Simulation summary

MgSeO (space group R3) was studied in RPBE, where its electron band mass equals 0.89 m_0.
MnIn2O4 (manganese indium oxide) (space group Fd-3m) was studied in PBEsol, where its E_form equals -1.52 eV/atom.
Within PBE0@PBE, Zr2Br5Cl3 (space group P1) (+2.4% isotropic strain within the (010) plane) is found to have a calculated electronic band gap of 5.07 eV.
Within PBE, Zr3PtSi4 (space group Pm) is found to have a density of electronic states g(E) within roughly 0.2 eV on either side of the Fermi level of 0.500 states/eV per atom.
anatase-type zirconium oxide (-1% isotropic strain within the (110) plane) was studied in PBEsol, where its static dielectric constant ε0 equals 15.5. As measured, unstrained ZrO2 (phase not stated) has a static permittivity of 25 (approximate value).
In2GaAs3 (indium gallium arsenide) (space group I-4m2) was studied in PBE, where its atomic volume equals 27.6 Å³ per atom.
Within PBEsol, NiFe (space group R-3m) (+1% uniaxial strain along [0001]) is found to have a length of lattice vector a of 2.467 Å, a lattice parameter c of 12.33 Å, a ρ_calc of 8.777 g/cm3, an average nearest-neighbor distance of 2.467 Å, a shortest Fe–neighbor distance in the first coordination shell of 2.467 Å and a distance from iron to the furthest atom in its first coordination sphere of 2.500 Å. When unstrained NiFe (tetrataenite, P4/mmm) is measured, the density is 8.28 g/cm³.
the Ag-In-Sn compound AgInSn2 (space group P-6m2) was studied in MACE-MPA-0 (machine-learned potential), where its elastic constant C44 equals 12.87 GPa, its isotropic Poisson ratio (VRH) equals 0.413, its polycrystalline longitudinal sound velocity equals 2.731 km/s, its transverse elastic wave velocity in the polycrystal equals 1.050 km/s and its Debye temperature derived from elastic moduli equals 118.0 K.
iron palladium (FePd) (space group C2/m) was studied in PET-OMat-S (machine-learned potential) (remark: without LO-TO splitting), where its ω_max(Γ) equals 247 cm-1.
Within PET-OMat-S (machine-learned potential), In4Ga4As7Sb (space group Amm2) (-0.8% uniaxial strain along [100]) is found to have an atomic volume of 27.4 Å³ per atom.
marcasite-type cobalt diantimonide was studied in PBEsol, where its density of electronic states g(E) within roughly 0.2 eV on either side of the Fermi level equals 0.311 states/eV per atom.
Within mBJ, GeSi4 (space group R3m) (+2% isotropic strain within the (10-10) plane) is found to have a calculated electronic band gap of 0.92 eV. When Si0.8Ge0.2 (alloy, amorphous) is measured, the optical gap is 1.62 eV (film, hydrogenated (a-Si1-xGex:H), glow discharge).
W3MoSe8 (tungsten molybdenum selenide) (space group Imm2) (-4.5% isotropic strain within the (010) plane) was studied in PET-OMat-S+D3(BJ) (machine-learned potential), where its energy difference ΔE with respect to the unstrained lattice equals 59.83 meV/atom and its average in-plane stress (tensile positive) equals -11.44 GPa.
Within PBE, the Ni-Cu compound Ni2Cu3 (space group C2/m) (-1.2% isotropic strain within the (001) plane) is found to have a distance from copper to the furthest atom in its first coordination sphere of 2.574 Å and a strain perpendicular to the (001) plane of 1.319 %.
Cu2InGaO4 (copper indium gallium oxide) (space group C2/m) was studied in LDA, where its lowest zone-center optical phonon frequency (negative if imaginary) equals 96.04 cm-1.
LiPdGaF6 (space group P-31c) (+1% biaxial strain in the (0001) plane) was studied in PET-OMat-S (machine-learned potential), where its atomic volume equals 12.0 Å³ per atom.